First-principles data

Q: What does HISS give for C₄H₁₀Cl₂N₁₀Zn (No. 15)?
A: The computed electronic band gap is 6.35 eV.

Q: What does HSE06 give for Zr₆AlGaP (No. 174)?
A: The computed electronic band gap is 0.00 eV.

Task: estimate the HSE06+D3(BJ) result for CS₁₄ (No. 166) (at 6 GPa).
Answer: computed electronic band gap 3.02 eV

Q: What does PBEsol give for SnCdSSe (P2/m) (-2.4% biaxial strain in the (001) plane)?
A: The computed electronic band gap is 0.00 eV.